Formula & Space group & Case & Functional & Remark & Result \\
\hline
CsCdF2I & Pmmm & -1% biaxial strain in the (001) plane & DFT (PBE) & - & maximum first-shell bond length around fluorine 2.297 Å; strain along the (001) plane normal 0.882 % \\
monoclinic CuF2 & P21/c & -1.5% uniaxial strain along [001] & DFT (PBE) & not the ground state & maximum first-shell bond length around fluorine 1.952 Å \\
SnMoO4F2 & Pmmm, #47 & at 4 GPa & DFT (PBE) & - & maximum first-shell bond length around fluorine 2.045 Å; ΔV/V0 -2.832 % \\
Y2PF3 & Cmmm, #65 & at 4 GPa & DFT (r2SCAN) & - & maximum first-shell bond length around fluorine 2.164 Å; ΔV/V0 -5.600 % \\
alpha-CsSO2F & Pnma & -3% biaxial strain in the (001) plane & DFT (PBEsol) & - & maximum first-shell bond length around fluorine 1.752 Å; strain along the (001) plane normal 2.532 % \\
sodium copper palladium fluoride Na4CuPdF8 & P-1, #2 & +2.4% biaxial strain in the (001) plane & DFT (r2SCAN) & - & maximum first-shell bond length around fluorine 1.981 Å; strain along the (001) plane normal -2.457 % \\
barium copper chromium fluoride Ba2CuCrF8 & Fmmm, #69 & -1.5% biaxial strain in the (100) plane & DFT (PBE) & - & maximum first-shell bond length around fluorine 1.951 Å; strain along the (100) plane normal 1.498 % \\
sodium copper fluoride NaCu3F7 & C2/c, #15 & -1.5% biaxial strain in the (010) plane & DFT (PBE) & doubtful & maximum first-shell bond length around fluorine 1.959 Å; strain along the (010) plane normal 1.477 % \\